When Ta$_3$WMo$_2$ (space group P4/mmm) is calculated with PBEsol (remark: without LO-TO splitting), the highest phonon wavenumber at q = 0 (without LO–TO splitting) is 232 cm⁻¹. When a neutral W vacancy in WPt5 (space group Cmmm) (36-atom cell, Pt-rich) is calculated with HSE06 (remark: doubtful: it includes the strain energy of another functional's geometry), the formation energy E$_f$ is -0.01 eV. We ran AM05+U on copper-site tantalum in beta-CuCNS (space group P6$_3$mc) (1 in 8) and found that its net spin magnetisation per cell is 1.997 μ_B. We ran r2SCAN+D3(BJ) on tellurium-site antimony (site 1 of 3) in TiPt$_2$Se$_3$Te$_3$ (space group P3m1) (1 in 12) and found that its energy of substitution is 0.20 eV. When the Ru$_6$Pt (11$\bar{2}$0) surface (space group R$\bar{3}$m) (4.0 Å film) is calculated with optB88-vdW (remark: doubtful: it includes the strain energy of another functional's geometry), the surface energy γ is 2.86 J/m^2. When tellurium-site phosphorus (site 2 of 2) in ordered CaSe$_{0.25}$Te$_{0.75}$ (space group Cmmm) (8.33% P) is calculated with HSE06, the theoretical largest energy gap near the Fermi level is 2.227 eV and the theoretical occupied-unoccupied gap is 0.000 eV. When a neutral Si vacancy (site 6 of 7) in Si7C4Ge3 (space group P1) (28-atom cell) is calculated with r2SCAN (remark: doubtful: the cell, or its vacuum, may be too small for this result), the average outward displacement of the defect's nearest neighbors is 0.595 Å and the maximum host-atom displacement is 0.928 Å. We ran r2SCAN on the ThCuPO (100) surface (space group P4/nmm) (5.8 Å film) and found that its nearest-neighbor distance averaged over all atoms is 2.284 Å, its slab thickness d between the centres of the outermost atoms is 4.291 Å and its shortest interatomic distance is 2.207 Å. We ran r2SCAN on ordered FeIn$_{1.5}$Ga$_{0.5}$Se$_4$ (space group C2) (remark: doubtful: it includes the strain energy of another functional's geometry) and found that its ΔE$_f$ is -0.59 eV atom⁻¹. When TiPd$_2$Au$_4$ (space group C2/m) is calculated with EAM (force field), the Voigt–Reuss–Hill shear modulus is 31.25 GPa, the Young's modulus E in the Hill approximation is 87.94 GPa, the Poisson's ratio (Voigt–Reuss–Hill average) is 0.407, the longitudinal sound velocity v$_l$ (polycrystalline) is 3.645 km s⁻¹, the transverse sound velocity v$_t$ of the polycrystalline aggregate is 1.444 km s⁻¹ and the Debye characteristic temperature from elastic data is 191.0 K. We ran LDA on a neutral H vacancy (site 2 of 2) in Cs2PdH4 (space group P42/mnm) (28-atom cell) and found that its theoretical largest energy gap near the Fermi level is 1.371 eV and its theoretical occupied-unoccupied gap is 0.315 eV. When the MgGeN$_2$ (110) surface (space group I$\bar{4}$2d) (8.3 Å film) is calculated with r2SCAN, the CBM depth below vacuum is 3.31 eV.